Ca3AgAlAs2Se2 (Cc), neutral missing selenium atom (v(Se)) by HSE06 → change in total cell magnetization due to one vacancy 0.00 μB
Ag5Ga6O12 (P-3m1), neutral missing oxygen atom (v(O)) by r²SCAN → change in total cell magnetization due to one vacancy 0.00 μB
Zr2GaN (P63/mmc), neutral missing nitrogen atom (v(N)) by r²SCAN → change in total cell magnetization due to one vacancy 0.00 μB
BaY2Te4 (Pnma), neutral Y vacancy by r2SCAN+rVV10 → change in total cell magnetization due to one vacancy 0.00 μB
ZnHfN2 (P3m1), neutral missing hafnium atom (v(Hf)) by r²SCAN → change in total cell magnetization due to one vacancy 0.00 μB
TaW7C8 (P-6m2), neutral missing carbon atom (v(C)) by r²SCAN → change in total cell magnetization due to one vacancy 0.00 μB
Fe4Pt5 (I4/mmm), neutral missing platinum atom (v(Pt)) by r²SCAN → change in total cell magnetization due to one vacancy -1.91 μB
NiRh3O8 (Fmmm), neutral missing oxygen atom (v(O)) by r2SCAN+U → change in total cell magnetization due to one vacancy 0.93 μB
Sn8W8O33 (P1), neutral missing oxygen atom (v(O)) by r2SCAN+U → change in total cell magnetization due to one vacancy 2 μB
LaCdAsSe (P3m1), neutral missing selenium atom (v(Se)) by r2SCAN+rVV10 → change in total cell magnetization due to one vacancy 0.00 μB
defect chalcopyrite HgIn2Se4, neutral missing indium atom (v(In)) by r2SCAN+rVV10 → change in total cell magnetization due to one vacancy 1 μB
KBa3Ir2Ta2O12 (Pn-3m), neutral missing oxygen atom (v(O)) by PBEsol → change in total cell magnetization due to one vacancy 1.01 μB